With r2SCAN, we obtain for SrZn3Al2 in Cmcm a calculated electronic band gap of 0.00 eV.